Simulation summary

With PBEsol+D3(BJ), we obtain for LiCaLuF6 (P3) (-0.8% uniaxial strain along [1-100]) a theoretical band gap of 7.60 eV.

With DD-r²SCANH, we obtain for Ag1 O7 Sc1 V2 (C2) a theoretical band gap of 4.04 eV.

With evGW0@r²SCAN, we obtain for Ba2 Bi2 O7 (C2/m) (biaxially strained by -3.6% in the (010) plane, cell otherwise fixed) a theoretical band gap of 3.40 eV.

Calculations on Cr1 Mg3 O6 (R3) with B1WC yield a theoretical band gap of 2.11 eV.